- Cu7GaSi2 (space group I4/mmm), (100) surface, 5.9 Å film: r2SCAN+SOC density of electronic states g(E) within roughly 0.2 eV on either side of the Fermi level 0.286 states/eV per atom
- alpha-CTa₂: r2SCAN meta-GGA density of electronic states g(E) within roughly 0.2 eV on either side of the Fermi level 0.225 states/eV per atom, average band velocity magnitude at E_F 5.003 10⁵ m/s
- BaCu₂Al (space group Pmmn): HSE06 hybrid DFT density of electronic states g(E) within roughly 0.2 eV on either side of the Fermi level 0.442 states/eV per atom
- SrLaTeSe (space group R3m), (112̄0) slab, 6.6 Å film: DFT (PBEsol) density of electronic states g(E) within roughly 0.2 eV on either side of the Fermi level 0.574 states/eV per atom
- TiCoAl₂ (space group R3̄m): r2SCAN meta-GGA density of electronic states g(E) within roughly 0.2 eV on either side of the Fermi level 0.736 states/eV per atom, average band velocity magnitude at E_F 2.830 10⁵ m/s, degree of spin polarisation around E_F -26.70 %, largest atomic spin magnetic moment 1.603 μ_B
- In₃Se (space group R3̄m), (112̄0) slab, 5.9 Å film: vdW-DF3-opt1 density of electronic states g(E) within roughly 0.2 eV on either side of the Fermi level 0.277 states/eV per atom
- TiVO₃ (space group P2₁/m), (010) slab, 10.1 Å film: DFT (PBEsol) (remark: doubtful: the cell isn't fully relaxed) density of electronic states g(E) within roughly 0.2 eV on either side of the Fermi level 0.464 states/eV per atom, degree of spin polarisation around E_F -4.86 %, largest atomic spin magnetic moment 0.556 μ_B
- ScTiSi (space group P4/nmm), (001) surface, 14.3 Å film: WC density of electronic states g(E) within roughly 0.2 eV on either side of the Fermi level 0.850 states/eV per atom
- Mg₂Y₆C (space group C2/m), (110) slab, 11.4 Å film: r2SCAN meta-GGA density of electronic states g(E) within roughly 0.2 eV on either side of the Fermi level 1.490 states/eV per atom
- Ba₅Sr₄ (space group I4/mmm), (100) slab, 7.2 Å film: DFT (PBEsol) density of electronic states g(E) within roughly 0.2 eV on either side of the Fermi level 1.617 states/eV per atom
- CoCu₈ (space group I4/mmm): DFT-LDA density of electronic states g(E) within roughly 0.2 eV on either side of the Fermi level 0.736 states/eV per atom, degree of spin polarisation around E_F -56.77 %, largest atomic spin magnetic moment 1.064 μ_B
- MgNi₂In (space group P6₃/mmc), (101̄0) slab, 11.1 Å film: DFT-LDA density of electronic states g(E) within roughly 0.2 eV on either side of the Fermi level 0.698 states/eV per atom